{"compound": "HfTa4Ru5", "space_group": "P4/mmm", "method": "r2SCAN", "ρλ along the worst axis [×10⁻¹⁶ Ω m²]": 15.6, "current spin polarisation P [%]": -2}
{"compound": "tetragonal Y₂PdIn", "space_group": "P4/mmm", "method": "r2SCAN", "ρλ along the worst axis [×10⁻¹⁶ Ω m²]": 17.2}
{"compound": "Y4RhZn3", "space_group": "P4/mmm", "method": "r2SCAN", "ρλ along the worst axis [×10⁻¹⁶ Ω m²]": 18.9}
{"compound": "hexagonal Zr₂BiSb", "space_group": "P6₃/mmc", "method": "r2SCAN+rVV10", "ρλ along the worst axis [×10⁻¹⁶ Ω m²]": 49.4}
{"compound": "Y4PS3", "space_group": "I4/mmm", "method": "r2SCAN", "ρλ along the worst axis [×10⁻¹⁶ Ω m²]": 23.5}
{"compound": "YZrGa3", "space_group": "Cmcm", "method": "r2SCAN", "ρλ along the worst axis [×10⁻¹⁶ Ω m²]": 64.1}
{"compound": "monoclinic Cu₁₀Al₇", "space_group": "C2/m", "method": "r2SCAN", "ρλ along the worst axis [×10⁻¹⁶ Ω m²]": 23.6}
{"compound": "orthorhombic Cu₁₄ZnGe", "space_group": "Amm2", "method": "r2SCAN", "ρλ along the worst axis [×10⁻¹⁶ Ω m²]": 10.6}
{"compound": "YZn2Al3", "space_group": "C2/m", "method": "r2SCAN", "ρλ along the worst axis [×10⁻¹⁶ Ω m²]": 25.6}
{"compound": "tetragonal LaNiB₄", "space_group": "I4/mmm", "method": "r2SCAN", "ρλ along the worst axis [×10⁻¹⁶ Ω m²]": 23.4}
{"compound": "tetragonal BaMgIrIn₂", "space_group": "P4/mmm", "method": "r2SCAN", "ρλ along the worst axis [×10⁻¹⁶ Ω m²]": 34.9, "current spin polarisation P [%]": 24}
{"compound": "orthorhombic Sr₇Ag₂Au₂", "space_group": "Imm2", "method": "r2SCAN", "ρλ along the worst axis [×10⁻¹⁶ Ω m²]": 35.5}
{"compound": "tetragonal SrRh₂Sn₂", "space_group": "I4/mmm", "method": "r2SCAN", "ρλ along the worst axis [×10⁻¹⁶ Ω m²]": 24.2}
{"compound": "hexagonal ScZr₅", "space_group": "P6̄2m", "method": "r2SCAN", "ρλ along the worst axis [×10⁻¹⁶ Ω m²]": 21.9}
{"compound": "tetragonal Ca₂MgPd₄Ge₃", "space_group": "P4̄m2", "method": "r2SCAN", "ρλ along the worst axis [×10⁻¹⁶ Ω m²]": 21.5}
{"compound": "monoclinic CaCuAu₄", "space_group": "C2/m", "method": "r2SCAN", "ρλ along the worst axis [×10⁻¹⁶ Ω m²]": 25.7}
{"compound": "monoclinic Ca₃La₂YTe₆", "space_group": "C2/m", "method": "r2SCAN+rVV10", "ρλ along the worst axis [×10⁻¹⁶ Ω m²]": 37.8}
{"compound": "tetragonal Zr₂InSb₃", "space_group": "P4̄m2", "method": "r2SCAN", "ρλ along the worst axis [×10⁻¹⁶ Ω m²]": 86.3}
{"compound": "orthorhombic Ba₇In₂SbN₂", "space_group": "Cmmm", "method": "r2SCAN+rVV10", "ρλ along the worst axis [×10⁻¹⁶ Ω m²]": 479, "current spin polarisation P [%]": -70}
{"compound": "rhombohedral Ni₂Cu₃", "space_group": "R3̄m", "method": "r2SCAN", "ρλ along the worst axis [×10⁻¹⁶ Ω m²]": 13.9}
{"compound": "orthorhombic TmNiGa₂", "space_group": "Cmcm", "method": "r2SCAN", "ρλ along the worst axis [×10⁻¹⁶ Ω m²]": 22.0}
{"compound": "orthorhombic Ca₅Al", "space_group": "Cmmm", "method": "r2SCAN", "ρλ along the worst axis [×10⁻¹⁶ Ω m²]": 38.7}
{"compound": "SrLa2P", "space_group": "R-3m", "method": "r2SCAN+rVV10", "ρλ along the worst axis [×10⁻¹⁶ Ω m²]": 65.5}
{"compound": "orthorhombic Y₃Mg₄Cu₄", "space_group": "Immm", "method": "r2SCAN", "ρλ along the worst axis [×10⁻¹⁶ Ω m²]": 19.9}
{"compound": "rhombohedral Ba₂Au₆SnSi", "space_group": "R3̄m", "method": "r2SCAN", "ρλ along the worst axis [×10⁻¹⁶ Ω m²]": 21.6}
{"compound": "tetragonal La₅Ni₂Te", "space_group": "I4/mcm", "method": "r2SCAN", "ρλ along the worst axis [×10⁻¹⁶ Ω m²]": 28.9}
{"compound": "SnSbSe4", "space_group": "C2/m", "method": "r2SCAN+rVV10", "ρλ along the worst axis [×10⁻¹⁶ Ω m²]": 67.2}
{"compound": "LiZn5F12", "space_group": "Cmmm", "method": "r2SCAN", "ρλ along the worst axis [×10⁻¹⁶ Ω m²]": 392, "current spin polarisation P [%]": -100}
{"compound": "tetragonal CaPt₂GaSn", "space_group": "P4/nmm", "method": "r2SCAN", "ρλ along the worst axis [×10⁻¹⁶ Ω m²]": 35.0}
{"compound": "monoclinic Au₆Zn₂Al", "space_group": "C2/m", "method": "r2SCAN", "ρλ along the worst axis [×10⁻¹⁶ Ω m²]": 15.7}
{"compound": "tetragonal Y₄Ni₃In₁₆", "space_group": "P4/mmm", "method": "r2SCAN", "ρλ along the worst axis [×10⁻¹⁶ Ω m²]": 43.5}
{"compound": "orthorhombic La₄GeAsN", "space_group": "Cmcm", "method": "r2SCAN+rVV10", "ρλ along the worst axis [×10⁻¹⁶ Ω m²]": 69.6, "current spin polarisation P [%]": 12}